HSE06 run on near-interfacial V_O in an amorphous HfO₂/InGaZn₄O₇ bilayer, both layers amorphous, distance to interface 2 = 4.3 Å, in a-HfO₂, Hf coordination number 4 (remark: one site in one model; shallow levels aren't counted; a lower structure may be missing) finished: thermodynamically stable charge state for all Fermi levels in the gap of amorphous InGaZn₄O₇ = 2 e
r2SCAN run on defect complex V_O + 2 H near the heterointerface of an amorphous Al₂O₃ film on amorphous InGaZn₄O₇, 0.7 Å into the a-Al₂O₃ from interface 1 (remark: one site in one model; shallow levels aren't counted; the passivant doesn't stay bonded at the defect; includes a wider rearrangement of the stack) finished: thermodynamically stable charge state for all Fermi levels in the gap of amorphous InGaZn₄O₇ = 4 e